DFT results

Al-substituting Mo at the [001] symmetric tilt Σ5 (210) grain boundary in CsCl-type RuAl, one solute atom per 1.19 nm² by RPBE (remark: not checked against measurements) → segregation energy from a substitutional site in bulk RuAl (negative if bound) (most stable site) -0.05 eV